DFT (r2SCAN) predicts that C15 YbNi2 has a d ln μ/d ln V of the magnetic moment μ of 1.63 and a bulk modulus of 120 GPa.
DFT (r2SCAN) predicts that CaPt3Al6 [P2_1/m, No. 11] has an imaginary dielectric function ε_2 (interband only) at 0.5 eV of 64, an imaginary dielectric function ε_2 (interband only) at 0.75 eV of 38, an imaginary dielectric function ε_2 (interband only) at 1 eV of 28, an imaginary dielectric function ε_2 (interband only) at 1.25 eV of 19, an imaginary dielectric function ε_2 (interband only) at 1.5 eV of 17 and an imaginary dielectric function ε_2 (interband only) at 2 eV of 15.
DFT (r2SCAN) predicts that HfTi2Te [Pnma] has a volume of 20 Å^3/atom.
r2SCAN+U predicts that Ca4FeO5 [C2/m, No. 12] has an electric field gradient (EFG) V_zz at iron nuclei of 14.2 ×10²¹ V/m² and a Fe-site field-gradient asymmetry parameter of 0.08.
DFT (r2SCAN) gives PaC2 [I4/mmm] an average net Bader charge per Pa atom of 2.19 e and an average net Bader charge per C atom of -1.09 e.
DFT (r2SCAN) gives LaZnGa [P63/mmc] a lightness (L*) of 75, a color coordinate a* of 3, a CIE b* of -1 and a chroma (C*_ab) of 3.
DFT (r2SCAN) predicts that CoMnGaSe4 [P4_122, No. 91] has a density of states at the Fermi level of 0.14 per eV per atom.
DFT (r2SCAN) predicts that Nb3Fe8Ni [R3m, No. 160] has an avg. Bader vol. (Nb) of 14.5 Å^3, an avg. Bader vol. (Fe) of 12.5 Å^3 and an avg. Bader vol. (Ni) of 13.7 Å^3.